PET-OMat-S (machine-learned potential) run on KNaZn2P2 [P-3m1] finished: elastic stiffness constant C44 = 15.37 GPa, Poisson's ratio νH in the Hill approximation = 0.208, vL (polycrystal) = 4.917 km/s, aggregate shear-wave velocity VS = 2.984 km/s, elastic-constant Debye temperature TD = 346.4 K
PBEsol run on LiTaPtHg [F-43m] finished: elastic stiffness constant C44 = 100.4 GPa, Poisson's ratio νH in the Hill approximation = 0.353, vL (polycrystal) = 3.998 km/s, aggregate shear-wave velocity VS = 1.905 km/s, elastic-constant Debye temperature TD = 254.9 K
PET-MAD-S 1.6 (machine-learned potential) run on ZnRhSc2 [P4/mmm] finished: elastic stiffness constant C44 = 46.70 GPa, Poisson's ratio νH in the Hill approximation = 0.309, vL (polycrystal) = 5.043 km/s, aggregate shear-wave velocity VS = 2.649 km/s, elastic-constant Debye temperature TD = 339.4 K
PET-OMAD-S (machine-learned potential) run on ordered Mg0.125Hg0.875S0.125Se0.875 [P3m1] finished: elastic stiffness constant C44 = 10.74 GPa, Poisson's ratio νH in the Hill approximation = 0.384, vL (polycrystal) = 2.987 km/s, aggregate shear-wave velocity VS = 1.298 km/s, elastic-constant Debye temperature TD = 143.7 K
PBEsol run on SnIrHf [F-43m] finished: elastic stiffness constant C44 = 42.89 GPa, directionally averaged bare plasma frequency = 3.936 eV, direction-averaged resistivity scaling figure of merit (ρ0λ) = 10.93 10⁻¹⁶ Ω m², Poisson's ratio νH in the Hill approximation = 0.364, vL (polycrystal) = 4.132 km/s, aggregate shear-wave velocity VS = 1.910 km/s
PBEsol run on Ga3AlBAs5 [R3m] finished: elastic stiffness constant C44 = 41.54 GPa, Poisson's ratio νH in the Hill approximation = 0.252, HV (empirical estimate) = 6.876 GPa, vL (polycrystal) = 5.272 km/s, aggregate shear-wave velocity VS = 3.035 km/s, elastic-constant Debye temperature TD = 364.4 K
HSE06 run on AgAsN2 [I-42d] finished: elastic stiffness constant C44 = 73.67 GPa, highest Gamma-point phonon wavenumber of the calculated cell = 908.7 cm^-1, Poisson's ratio νH in the Hill approximation = 0.328, vL (polycrystal) = 5.696 km/s, aggregate shear-wave velocity VS = 2.882 km/s, elastic-constant Debye temperature TD = 411.7 K
PET-OMat-S (machine-learned potential) run on Au10CoNi [I4/mmm] (remark: not the ground state) finished: elastic stiffness constant C44 = 21.48 GPa, Poisson's ratio νH in the Hill approximation = 0.449, vL (polycrystal) = 3.008 km/s, aggregate shear-wave velocity VS = 0.915 km/s, elastic-constant Debye temperature TD = 121.2 K